Computed values

According to ωB97M(2) with measured sublimation enthalpies, the reaction Mo(PhEt)2(g) + 2 chd(g) → Mo(s) + 2 cyclo[C(CHCH2)CHCHCHCHCH](g) + 2 cyclo[CH2CH2CH2CH2CHCH](g) (PhEt: ethylbenzene, chd: 1,3-cyclohexadiene) (remark: the same calculation in ωB97M-V missed its lab check) has a ΔH_r at 298 K of -0.92 eV.